First-principles data

We ran vdW-DF-cx on Ni3AuSn2 (P3m1) (remark: doubtful: it includes the strain energy of another functional's geometry) and found that its E − E(P6/mmm order, 67% unlike pairs) is -23.84 meV per atom.